tetragonal CdAu2SnSe4 (cadmium gold tin selenide) (space group I-42m, tetragonal) by r2SCAN+rVV10 -> ΔEf -0.23 eV atom⁻¹
columbite-type V2MgO6 by the study of doping limits (r2SCAN, against HSE06's band edges) -> n-type dopability limit below the conduction-band minimum (CBM) 0.525 eV, p-type dopability limit above the valence band edge 1.86 eV
(111)-oriented cubic Sc-Tl compound Sc3Tl surface (space group Pm-3m, cubic) by r2SCAN -> non-dissociative NH3 adsorption energy with the r2SCAN functional -0.77 eV
monoclinic La-Ni-Ga compound La3Ni4Ga7 (space group C2/m, monoclinic) by r2SCAN+rVV10 -> average volume per atom 17.8 Å3/atom
Sr9In4H (space group I4/m) by r2SCAN+rVV10 -> average volume per atom 35.8 Å3/atom
(130)-oriented orthorhombic Zr3SiN surface (space group Cmcm, orthorhombic) by r2SCAN (remark: on (130), with the saddle 0.62 eV below the gas) -> activation barrier Ea for dissociative adsorption of H2O(g) calculated with the r2SCAN functional 0.00 eV
monoclinic MnBaB2O5 (space group P21/c, monoclinic) by r2SCAN -> maximum local moment m_max 4.07 μB, magnetization 0.00 T, lowest energy among non-FM spin configurations, referenced to FM -35 meV per magnetic atom
monoclinic La2W3O12 (lanthanum tungsten oxide) (space group C2/c, monoclinic) by r2SCAN for the defects, against the other code's G0W0 band edges -> Fermi-level limit for hole doping measured upward from the one-shot GW valence band top 2.70 eV
layered perovskite MoSr2O4, compare: elements by RPBE -> V0 (RPBE) 14.80 Å3/atom, E_form (GGA-RPBE) -2.298 eV atom⁻¹, largest atomic magnetic moment calculated with the RPBE functional 0.76 μB
rhombohedral Sc8Sb4S3 (space group R-3m, rhombohedral) by r2SCAN -> magnetic moment per atom 0.00 μB per atom
monoclinic Zr-Ti-Co-Al compound Zr2Ti2Co2Al5 (space group P2/m, monoclinic) by r2SCAN -> average volume per atom 16.5 Å3/atom
(211)-oriented tetragonal Ni-Zn compound NiZn4 surface (space group I4/m, tetragonal), spin-unpolarized by r2SCAN -> workfunction 4.20 eV